Y-Au compound YAu7 in Fm-3m, no. 225, spin polarization neglected by r2SCAN meta-GGA → volume per atom 18.7 A^3/atom
thallium barium protactinium oxide (TlBa2PaO6) in C2/m, no. 12 by r2SCAN meta-GGA → volume per atom 16.6 A^3/atom